Simulation summary

CeCd3 [Fm-3m] / DFT (r2SCAN) / volume 24.3 Å³/atom
Sr2Rh4GaAs3 [P-4m2] / DFT (r2SCAN) / volume 18.6 Å³/atom
Ba2O6SbSr [Fm-3m, No. 225] / DFT (r2SCAN) / volume 16.4 Å³/atom
C2NbSc2 [C2/c, No. 15] / DFT (r2SCAN) / volume 14.7 Å³/atom
RbCdScCl6 [P-31c] / r2SCAN+rVV10 / volume 30.2 Å³/atom
Ag5Zn4Al [P4/mmm] / DFT (r2SCAN) / volume 15.6 Å³/atom
Ba4O12Pu3Sc [Im-3m, No. 229] / DFT (r2SCAN) / volume 16.1 Å³/atom
Na3NiO9Os2 [P-3m1, No. 164] / r2SCAN+U / volume 11.3 Å³/atom
Al8Ca3Pd3 [C2/m, No. 12] / DFT (r2SCAN) / volume 18.8 Å³/atom
Rh3Si4 [Pnma] / DFT (r2SCAN) / volume 14.2 Å³/atom
Cl8Pb2RbY [P2/m, No. 10] / r2SCAN+rVV10 / volume 31.8 Å³/atom
MoRhIr4 [Cmmm] / DFT (r2SCAN) / volume 14.3 Å³/atom
Au5Pd4Sc [P-1, No. 2] / DFT (r2SCAN) / volume 16.5 Å³/atom
As2BaNiRh [I-4m2, No. 119] / DFT (r2SCAN) / volume 21.0 Å³/atom
Rb6SnF12 [R-3] / DFT (r2SCAN) / volume 22.1 Å³/atom
C15H19CoO [P-1, No. 2] / r2SCAN+rVV10 / volume 8.7 Å³/atom